First-principles data

| compound | system | theory | remark | log10 of the rate constant of the forward reaction in s⁻¹ at 200 °C | log10 of the rate constant of the forward reaction in s⁻¹ at 300 °C | log10 of the rate constant of the forward reaction in s⁻¹ at 400 °C |
|---|---|---|---|---|---|---|
| RhCl(PF₃)₂* → RhCl(PF₃)* + PF₃* on Rh(100) | - | harmonic transition-state theory on r2SCAN+rVV10//rev-vdW-DF2 | the same calculation in rev-vdW-DF2 missed its lab check on barriers; a bond is so stretched that an adsorbate may be little more than its pieces; it probably has a faster way to split | 11.3 | 11.4 | 11.5 |
| MoH2Cp2* → MoH2(Cp)* + (Cp)* on Mo(321) precovered with 10.8 H per nm² | 1.67 nm² cell | harmonic transition-state theory on optB88-vdW//rev-vdW-DF2 | the same calculation in rev-vdW-DF2 missed its lab check on clean surfaces' barriers; an adsorbate's ring lies on the surface, and has nearly left its metal; may be too fast, as any rise to the separated fragments isn't counted | 12.6 | 12.6 | 12.6 |
| the reaction Ru(dmbd)(CO)3* → Ru(dmbd)(CO)2* + CO* on Ru(10-15) | dmbd: 2,3-dimethylbutadiene | harmonic transition-state theory on optB88-vdW//rev-vdW-DF2 | the same calculation in rev-vdW-DF2 missed its lab check on barriers; an earlier saddle may be higher; it probably has a faster way to split | 11.7 | 11.7 | 11.8 |
| the reaction CH3OH* → CH3* + OH* on Ir(111) precovered with 1.9 hfac per nm² | 1.61 nm² cell, hfac: hexafluoroacetylacetonate | harmonic transition-state theory on RPBE//rev-vdW-DF2 | the reactant is unbound in this method, so this means little | -10.6 | -6.5 | -3.5 |